DFT results

According to DFT (PBEsol), AuCuIn2O4 (C2/m) (-0.8% uniaxial strain along [100]) has a longest distance from In to its first shell of neighbours of 2.194 Å and a mean transverse strain of 0.357 %.